DFT results

With HSE12s, we obtain for the (11-20) surface of BaSrPtGe [R3m] (8.8 Å film) (remark: doubtful: it includes the strain energy of another functional's geometry) a surface energy of 0.59 J/m2. Calculations on Mo<sub>Mn</sub> in MnAgIn<sub>2</sub>Te<sub>4</sub> [I-42m] (1 in 4) with DFT-r2SCAN yield a lattice constant a of 6.590 Å, a lattice constant c of 12.81 Å, a mean distance from the doped site to its 4 nearest neighbours of 2.669 Å and a change in volume per atom of 0.193 %. With SOGGA, we obtain for the (100) surface of Na3AuO2 [P42/mnm] (4.8 Å film) an ionization energy of 3.05 eV. With DFT-r2SCAN, we obtain for neutral V<sub>As</sub> (site 1 of 2) in La<sub>6</sub>GeAs<sub>3</sub>S<sub>2</sub> [P-1] (36-atom cell, from the pure elements) a formation energy of 3.99 eV.